formula, space group, theory, result
Hf₂VGa₂, "P4/mbm, no. 127", DFT-r2SCAN, quadrupole coupling size (V) 3.49 MHz; highest NQR line (V) 0.748 MHz; field gradient Vzz (Ga) -2.14 ×10²¹ V/m²; field gradient's asymmetry (Ga) 0.79; quadrupole coupling size (Ga) 8.85 MHz; highest NQR line (Ga) 4.86 MHz
Li₅Hg₃, "Cmmm, no. 65", DFT-r2SCAN, colour CIELAB (L*) 94; colour CIELAB (a*) 0.00; colour CIELAB (b*) -1; colour CIELAB (C*) 1
PaOCl, "R3̄m, no. 166", r2SCAN+rVV10, nearest neighbours (Pa–O) 2.28 Å; nearest neighbours (Pa–Cl) 2.94 Å
La₂ZnIn, "P4/mmm, no. 123", DFT-r2SCAN, interband ε2 (0.5 eV) 28; interband ε2 (0.75 eV) 29; interband ε2 (1 eV) 36; interband ε2 (1.25 eV) 38; interband ε2 (1.5 eV) 30; interband ε2 (2 eV) 23
Na₂CuInF₇, "Pnma, no. 62", DFT-r2SCAN, nearest neighbours (Cu–F) 1.88 Å; nearest neighbours (In–F) 2.06 Å; nearest neighbours (Na–F) 2.26 Å
Au3ZnGa, P21/m, DFT-r2SCAN, permittivity at 633 nm (ε1) -23; permittivity at 633 nm (ε2) 21
AgUCl₆, "C2/m, no. 12", DFT-HSE06, computed band gap 2.49 eV
Cs2KNpCl6, R-3m, r2SCAN+rVV10, magnetisation 0.13 T
CoCuSb, "P4/nmm, no. 129", DFT-r2SCAN, states at Fermi level with spin-orbit coupling 0.35 per eV per atom
RhPd₁₂Pt₃, "P4/mmm, no. 123", DFT-r2SCAN, "sizes of spin moments (with spin-orbit coupling, Rh) 1.26 μB; sizes of spin moments (with spin-orbit coupling, Pt) 0.25 μB; net spin moment (with spin-orbit coupling) 5.61 μB per formula unit"
RbCuZnS₂, "Cmme, no. 67", DFT-HSE06, computed least direct gap 3.42 eV; computed band gap with spin-orbit coupling 3.35 eV
FePS, P2/m, DFT-r2SCAN, states at the Fermi level per eV per atom of its element (Fe 3d) 0.20; states at the Fermi level per eV per atom of its element (P 3p) 0.031; states at the Fermi level per eV per atom of its element (S 3p) 0.048